DFT results

optB86b-vdW on r2SCAN geometries gives Au diffusing interstitially in niobium nitride (Nb2N) (space group P-31m) (remark: not checked against measurements; a lower, disordered structure isn't counted) an Em in the (001) plane of 1.01 eV, an upper limit on the migration energy for diffusion in all three dimensions of 2.40 eV and a formation energy of the highest transition state for Au migration, referenced to bulk Au of 7.46 eV.

r2SCAN meta-GGA predicts that Sn diffusing interstitially in alpha-quartz GeO2 (path: the lowest for long-range travel along one line, charge +4) (remark: depends on the cell's size; not checked against measurements) has an E_mig of 0.94 eV.